Calculated properties

oxidative addition reaction Pt(CH₃)₂ + SiH₂Cl₂ → Pt(SiH₂Cl)(CH₃)₂Cl in the gas phase by ωB97M-V//ωB97X-D3(BJ) → Eckart tunneling factor at the highest transition state (100 °C) 1, Eckart tunneling factor at the highest transition state (200 °C) 1, Eckart tunneling factor at the highest transition state (300 °C) 1, Eckart tunneling factor at the highest transition state (400 °C) 1
the gas-phase oxygen transfer Ir(C2H4)Cp + N2O → IrO(C2H4)Cp + N2 by ωB97M-V//ωB97X-D3(BJ) (remark: spin-contaminated) → Eckart tunneling factor at the highest transition state (100 °C) 5.1, Eckart tunneling factor at the highest transition state (200 °C) 2.6, Eckart tunneling factor at the highest transition state (300 °C) 1.9, Eckart tunneling factor at the highest transition state (400 °C) 1.6
gas-phase abstraction Rh(cod)Cp + CH3 → Rh(cyclo[CH2CH2CHCHCH2CHCHCH])Cp + CH4, cod: 1,5-cyclooctadiene by ωB97M-V//ωB97X-D3(BJ) → Eckart tunneling factor at the highest transition state (100 °C) 5.6, Eckart tunneling factor at the highest transition state (200 °C) 2.8, Eckart tunneling factor at the highest transition state (300 °C) 2, Eckart tunneling factor at the highest transition state (400 °C) 1.6
gas-phase reaction SiCl3(CH2CH2CH3) + Si(OH)(CH3)(OSiH3)2 → Si(CH3)(OSiH3)2(OSiCl2(CH2CH2CH3)) + HCl, second reactant: a molecular model of a silanol beside a methyl; surface modeled: a low-k organosilicate by ωB97M-V//ωB97X-D3(BJ) → Eckart tunneling factor at the highest transition state (100 °C) 1, Eckart tunneling factor at the highest transition state (200 °C) 1, Eckart tunneling factor at the highest transition state (300 °C) 1, Eckart tunneling factor at the highest transition state (400 °C) 1
gas-phase conversion of AlH(CH₃)₂ to Al(CH₃O)(CH₃)₂ via protonolysis by CH₃OH with release of H₂ by ωB97M-V//ωB97X-D3(BJ) → Eckart tunneling factor at the highest transition state (100 °C) 1, Eckart tunneling factor at the highest transition state (200 °C) 1, Eckart tunneling factor at the highest transition state (300 °C) 1, Eckart tunneling factor at the highest transition state (400 °C) 1
gas-phase ligand exchange Pt(CH3)3Cp + AlH3 → PtH(CH3)3 + AlH2Cp by ωB97M-V//ωB97X-D3(BJ) → Eckart tunneling factor at the highest transition state (100 °C) 1, Eckart tunneling factor at the highest transition state (200 °C) 1, Eckart tunneling factor at the highest transition state (300 °C) 1, Eckart tunneling factor at the highest transition state (400 °C) 1
abstraction reaction WF₅ + H → WF₄ + HF in the gas phase by ωB97M-V//ωB97X-D3(BJ) (remark: spin-contaminated) → Eckart tunneling factor at the highest transition state (100 °C) 16, Eckart tunneling factor at the highest transition state (200 °C) 4.5, Eckart tunneling factor at the highest transition state (300 °C) 2.6, Eckart tunneling factor at the highest transition state (400 °C) 2
gas-phase reaction Zr(N(CH3)2)4 + cyclo[NHSiH2NHSiH2] → Zr(cyclo[NSiH2NHSiH2])(N(CH3)2)3 + HN(CH3)2, second reactant: a molecular model of a silazane ring of two Si; surface modeled: silicon nitride by ωB97M-V//ωB97X-D3(BJ) → Eckart tunneling factor at the highest transition state (100 °C) 1, Eckart tunneling factor at the highest transition state (200 °C) 1, Eckart tunneling factor at the highest transition state (300 °C) 1, Eckart tunneling factor at the highest transition state (400 °C) 1
gas-phase conversion of TiI₄ to Ti(CH₃O)I₃ via protonolysis by CH₃OH with release of HI by ωB97M-V//ωB97X-D3(BJ) → Eckart tunneling factor at the highest transition state (100 °C) 1.8, Eckart tunneling factor at the highest transition state (200 °C) 1.4, Eckart tunneling factor at the highest transition state (300 °C) 1.3, Eckart tunneling factor at the highest transition state (400 °C) 1.2
the gas-phase ligand exchange IrCl3 + Zn(C2H5)2 → Ir(C2H5)Cl2 + Zn(C2H5)Cl by ωB97M-V//ωB97X-D3(BJ) → Eckart tunneling factor at the highest transition state (100 °C) 1, Eckart tunneling factor at the highest transition state (200 °C) 1, Eckart tunneling factor at the highest transition state (300 °C) 1, Eckart tunneling factor at the highest transition state (400 °C) 1
the gas-phase ligand exchange WCl5 + SiH2I2 → WCl4I + SiH2ClI by ωB97M-V//ωB97X-D3(BJ) → Eckart tunneling factor at the highest transition state (100 °C) 1, Eckart tunneling factor at the highest transition state (200 °C) 1, Eckart tunneling factor at the highest transition state (300 °C) 1, Eckart tunneling factor at the highest transition state (400 °C) 1
H₂ oxidative addition at the iridium center of Ir(acac)(CO)₂ yielding IrH₂(acac)(CO)₂ in the gas phase, acac: acetylacetonate by ωB97M-V//ωB97X-D3(BJ) → Eckart tunneling factor at the highest transition state (100 °C) 1.1, Eckart tunneling factor at the highest transition state (200 °C) 1, Eckart tunneling factor at the highest transition state (300 °C) 1, Eckart tunneling factor at the highest transition state (400 °C) 1
gas-phase reaction Ru(cymene) + Si(OH)4 → RuH(OSi(OH)3)(cymene), second reactant: a molecular model of a silanol, in a model with no Si-H; surface modeled: silica; cymene: p-cymene by ωB97M-V//ωB97X-D3(BJ) (ωB97X-V for some structures) (remark: another of the model's groups binds in the highest saddle, which may lie too low) → Eckart tunneling factor at the highest transition state (100 °C, singlet path) 1, Eckart tunneling factor at the highest transition state (200 °C, singlet path) 1, Eckart tunneling factor at the highest transition state (300 °C, singlet path) 1, Eckart tunneling factor at the highest transition state (400 °C, singlet path) 1
gas-phase abstraction Rh(C2H4)2(acac) + OH → Rh(CH3C(O)CHC(CH2)O)(C2H4)2 + H2O, acac: acetylacetonate by ωB97M-V//ωB97X-D3(BJ) → Eckart tunneling factor at the highest transition state (100 °C) 1.5, Eckart tunneling factor at the highest transition state (200 °C) 1.3, Eckart tunneling factor at the highest transition state (300 °C) 1.2, Eckart tunneling factor at the highest transition state (400 °C) 1.1
Al(C₂H₅)₃ + CH₃ → Al(CH₃CH)(C₂H₅)₂ + CH₄ (abstraction, gas phase) by ωB97M-V//ωB97X-D3(BJ) → Eckart tunneling factor at the highest transition state (100 °C) 4.8, Eckart tunneling factor at the highest transition state (200 °C) 2.5, Eckart tunneling factor at the highest transition state (300 °C) 1.9, Eckart tunneling factor at the highest transition state (400 °C) 1.6
gas-phase conversion of TiBr₄ to TiBr₃Cl via protonolysis by HCl with release of HBr by ωB97M-V//ωB97X-D3(BJ) → Eckart tunneling factor at the highest transition state (100 °C) 1.2, Eckart tunneling factor at the highest transition state (200 °C) 1.1, Eckart tunneling factor at the highest transition state (300 °C) 1.1, Eckart tunneling factor at the highest transition state (400 °C) 1
exchange reaction MoCl₄(g) + Si₂H₆(g) → MoHCl₃(g) + SiH₃SiH₂Cl(g) by ωB97M-V//ωB97X-D3(BJ) → Eckart tunneling factor at the highest transition state (100 °C) 1, Eckart tunneling factor at the highest transition state (200 °C) 1, Eckart tunneling factor at the highest transition state (300 °C) 1, Eckart tunneling factor at the highest transition state (400 °C) 1
oxidative addition reaction MoCl₄ + NH₃ → MoH(NH₂)Cl₄ in the gas phase by ωB97M-V//ωB97X-D3(BJ) → Eckart tunneling factor at the highest transition state (100 °C, singlet path) 2.3, Eckart tunneling factor at the highest transition state (200 °C, singlet path) 1.7, Eckart tunneling factor at the highest transition state (300 °C, singlet path) 1.4, Eckart tunneling factor at the highest transition state (400 °C, singlet path) 1.3
Al(CH₃)₃ + CH₃ → Al(CH₂)(CH₃)₂ + CH₄ (abstraction, gas phase) by ωB97M-V//ωB97X-D3(BJ) → Eckart tunneling factor at the highest transition state (100 °C) 8, Eckart tunneling factor at the highest transition state (200 °C) 3.3, Eckart tunneling factor at the highest transition state (300 °C) 2.2, Eckart tunneling factor at the highest transition state (400 °C) 1.8
gas-phase reaction Hf(N(CH3)2)4 + cyclo[NHSiH2NHSiH2] → Hf(NHSiH2NHSiH2N(CH3)2)(N(CH3)2)3, second reactant: a molecular model of a silazane ring of two Si; surface modeled: silicon nitride by ωB97M-V//ωB97X-D3(BJ) → Eckart tunneling factor at the highest transition state (100 °C) 1, Eckart tunneling factor at the highest transition state (200 °C) 1, Eckart tunneling factor at the highest transition state (300 °C) 1, Eckart tunneling factor at the highest transition state (400 °C) 1
gas-phase ligand exchange Mo(CH2CHCH2)Cp(CO)2 + BH3 → MoHCp(CO)2 + BH2CH2CHCH2 by ωB97M-V//ωB97X-D3(BJ) → Eckart tunneling factor at the highest transition state (100 °C) 1, Eckart tunneling factor at the highest transition state (200 °C) 1, Eckart tunneling factor at the highest transition state (300 °C) 1, Eckart tunneling factor at the highest transition state (400 °C) 1
silyl-transfer reaction Sn(CH₃)₄ + SiH₄ → Sn(SiH₃)(CH₃)₃ + CH₄ in the gas phase by ωB97M-V//ωB97X-D3(BJ) → Eckart tunneling factor at the highest transition state (100 °C) 6, Eckart tunneling factor at the highest transition state (200 °C) 2.6, Eckart tunneling factor at the highest transition state (300 °C) 1.8, Eckart tunneling factor at the highest transition state (400 °C) 1.5
the gas-phase protolysis Si(CH3)4 + HCl → SiCl(CH3)3 + CH4 by ωB97M-V//ωB97X-D3(BJ) → Eckart tunneling factor at the highest transition state (100 °C) 1.1, Eckart tunneling factor at the highest transition state (200 °C) 1, Eckart tunneling factor at the highest transition state (300 °C) 1, Eckart tunneling factor at the highest transition state (400 °C) 1
gas-phase protolysis Si(CH3)3(N(CH3)2) + HCOOH → Si(CH3)2(N(CH3)2)(OCHO) + CH4 by ωB97M-V//ωB97X-D3(BJ) → Eckart tunneling factor at the highest transition state (100 °C) 2.3, Eckart tunneling factor at the highest transition state (200 °C) 1.6, Eckart tunneling factor at the highest transition state (300 °C) 1.4, Eckart tunneling factor at the highest transition state (400 °C) 1.3
gas-phase reaction WCl5 + Si(OOH)(OSiH3)3 → W(OOSi(OSiH3)3)Cl4 + HCl, second reactant: a molecular model of a hydroperoxide; surface modeled: silica by ωB97M-V//ωB97X-D3(BJ) → Eckart tunneling factor at the highest transition state (100 °C) 1.3, Eckart tunneling factor at the highest transition state (200 °C) 1.2, Eckart tunneling factor at the highest transition state (300 °C) 1.1, Eckart tunneling factor at the highest transition state (400 °C) 1.1
the gas-phase abstraction Ru(chd)(CO)3 + OH → Ru(cyclo[CH2CHCHCHCHCH])(CO)3 + H2O, chd: 1,3-cyclohexadiene by ωB97M-V//ωB97X-D3(BJ) → Eckart tunneling factor at the highest transition state (100 °C) 1, Eckart tunneling factor at the highest transition state (200 °C) 1, Eckart tunneling factor at the highest transition state (300 °C) 1, Eckart tunneling factor at the highest transition state (400 °C) 1
gas-phase reaction SiCl3(CH2CH2CH3) + cyclo[OSiH2OSiH2OSiH2OSiH2] → SiCl2(CH2CH2CH3)(OSiH2OSiH2OSiH2OSiH2Cl), second reactant: a molecular model of a siloxane ring of four Si; surface modeled: silica by ωB97M-V//ωB97X-D3(BJ) → Eckart tunneling factor at the highest transition state (100 °C) 1, Eckart tunneling factor at the highest transition state (200 °C) 1, Eckart tunneling factor at the highest transition state (300 °C) 1, Eckart tunneling factor at the highest transition state (400 °C) 1
gas-phase conversion of Rh(CH₂CHCH₂)₃ to Rh(CH₂CHCH₂)₂Cl via protonolysis by HCl with release of CH₃CHCH₂ by ωB97M-V//ωB97X-D3(BJ) → Eckart tunneling factor at the highest transition state (100 °C) 2.3, Eckart tunneling factor at the highest transition state (200 °C) 1.7, Eckart tunneling factor at the highest transition state (300 °C) 1.4, Eckart tunneling factor at the highest transition state (400 °C) 1.3
the gas-phase oxidative addition Pt(CH3)2(cod) + CH4 → PtH(CH3)3(cod), cod: 1,5-cyclooctadiene by ωB97M-V//ωB97X-D3(BJ) → Eckart tunneling factor at the highest transition state (100 °C) 1.8, Eckart tunneling factor at the highest transition state (200 °C) 1.4, Eckart tunneling factor at the highest transition state (300 °C) 1.3, Eckart tunneling factor at the highest transition state (400 °C) 1.2
gas-phase conversion of SiH₃N(CH₃)₂ to SiH₃Cl via protonolysis by HCl with release of HN(CH₃)₂ by ωB97M-V//ωB97X-D3(BJ) → Eckart tunneling factor at the highest transition state (100 °C) 1, Eckart tunneling factor at the highest transition state (200 °C) 1, Eckart tunneling factor at the highest transition state (300 °C) 1, Eckart tunneling factor at the highest transition state (400 °C) 1
gas-phase silylation Mo(CH2CHCH2)Cp(CO)2 + Si2H6 → Mo(SiH3)Cp(CO)2 + SiH3CH2CHCH2 by ωB97M-V//ωB97X-D3(BJ) → Eckart tunneling factor at the highest transition state (100 °C) 1.1, Eckart tunneling factor at the highest transition state (200 °C) 1.1, Eckart tunneling factor at the highest transition state (300 °C) 1, Eckart tunneling factor at the highest transition state (400 °C) 1
gas-phase reaction MoOF4 + SiH(OSiH3)3 → MoH(O)F3 + SiF(OSiH3)3, second reactant: a molecular model of a hydride; surface modeled: silica by ωB97M-V//ωB97X-D3(BJ) (ωB97X-V for some structures) → Eckart tunneling factor at the highest transition state (100 °C) 1, Eckart tunneling factor at the highest transition state (200 °C) 1, Eckart tunneling factor at the highest transition state (300 °C) 1, Eckart tunneling factor at the highest transition state (400 °C) 1